r²SCAN gives monoclinic HgN₄H₈Cl₂ (C2/m, #12) (on the lattice of ZnN4H8Cl2) an optical transition energy (median) of 10.05 eV.
TASK gives trigonal Al₂In₄NAs₅ (P3m1, #156) (at 4.5 GPa) (remark: doubtful: so small a gap may close between the k-points) an optical transition energy (median) of 5.111 eV.
r²SCAN gives pyrite-type GeN₂ (-2% uniaxial strain along [111]) an optical transition energy (median) of 8.933 eV, a ΔE vs. the undeformed cell of 7.050 meV atom⁻¹ and a uniaxial stress (tension positive) of -12.83 GPa.
HSE06+BSE gives rhombohedral Sn₂BiKO₆ (R3, #146) an optical transition energy (median) of 6.712 eV.
TASK gives orthorhombic Al₃ScN₄ (Amm2, #38) (Amm2 order) an optical transition energy (median) of 8.944 eV.
rev-vdW-DF2 predicts that orthorhombic AuS₂TaO₇ (Cmcm, #63) has an optical transition energy (median) of 6.551 eV.
PBEsol gives orthorhombic BiScO₄ (Cmmm, #65) (-0.5% biaxial strain in the (010) plane) an optical transition energy (median) of 5.827 eV, a ΔE vs. the undeformed cell of 1.067 meV atom⁻¹ and an average in-plane stress (tensile positive) of -2.283 GPa.
r²SCAN predicts that tetragonal In₂Ba₃O₆ (I4/mmm, #139) (-2.4% biaxial strain in the (001) plane, other dimensions held) has an optical transition energy (median) of 8.601 eV, a ΔE vs. the undeformed cell of 18.30 meV atom⁻¹ and an average in-plane stress (tensile positive) of -7.053 GPa.
mBJ predicts that monoclinic Sn₃GeTe₄ (P2/c, #13) has an optical transition energy (median) of 1.653 eV.
r²SCAN gives orthorhombic SnCu₂Cs₂Te₄ (C222, #21) an optical transition energy (median) of 3.208 eV.
PBEsol predicts that rhombohedral SrP₂PtO₆ (R3̄, #148) (on the lattice of SrB2PtO6) has an optical transition energy (median) of 6.337 eV.
r²SCAN gives monoclinic AlIn₂PAs₂ (Pm, #6) (on the lattice of In2GaPAs2) an optical transition energy (median) of 4.340 eV.
G0W0+BSE predicts that orthorhombic AsF₃ (Ama2, #40) has an optical transition energy (median) of 10.64 eV.
mBJ predicts that orthorhombic HgCd₃S₄ (Amm2, #38) has an optical transition energy (median) of 6.888 eV.
r²SCAN gives Na2MgIBr3 (Immm) (at 1.5 GPa) an optical transition energy (median) of 8.452 eV.
PBEsol gives monoclinic Hf₂Li₄Se₅S (Pm, #6) an optical transition energy (median) of 4.720 eV.
MS2 gives tetragonal CuSrSeF (P4/nmm, #129) (-1.5% biaxial strain in the (001) plane) an optical transition energy (median) of 5.851 eV.
PBEsol predicts that trigonal SrBPO₅ (P3₂21, #154) (on the lattice of BaBPO5) has an optical transition energy (median) of 11.98 eV.
r²SCAN predicts that chalcopyrite MgSiAs₂ (-4.5% biaxial strain in the (100) plane, other dimensions held) has an optical transition energy (median) of 4.829 eV, a ΔE vs. the undeformed cell of 47.90 meV atom⁻¹ and an average in-plane stress (tensile positive) of -7.973 GPa.
r²SCAN gives akimotoite (MgSiO3) (R-3) (-3% biaxial strain in the (11-20) plane) an optical transition energy (median) of 14.80 eV, a ΔE vs. the undeformed cell of 24.16 meV atom⁻¹ and an average in-plane stress (tensile positive) of -15.02 GPa.
r²SCAN predicts that tetragonal ZrHfSi₂O₈ (P4̄2m, #111) has an optical transition energy (median) of 9.806 eV.
r²SCAN gives ZnTa2O6 (P42/mnm) (+1.5% biaxial strain in the (100) plane, other dimensions held) an optical transition energy (median) of 7.017 eV, a ΔE vs. the undeformed cell of 7.321 meV atom⁻¹ and an average in-plane stress (tensile positive) of 6.880 GPa.
PBEsol gives tetragonal Zn₂Cd₂MgO₅ (I4̄m2, #119) (+0.8% biaxial strain in the (001) plane) an optical transition energy (median) of 4.015 eV, a ΔE vs. the undeformed cell of 0.346 meV atom⁻¹ and an average in-plane stress (tensile positive) of 0.564 GPa.
r²SCAN gives trigonal CdHgMg₂Te₄ (P3m1, #156) an optical transition energy (median) of 4.660 eV.